Formula	Symmetry	Functional	ρ_calc [g/cm^3]	Atomization energy per atom [eV atom⁻¹]	DOS at EF [per eV per atom]
LiFe2Al3	Pmmm, no. 47	r2SCAN meta-GGA	4.22	3.79	0.246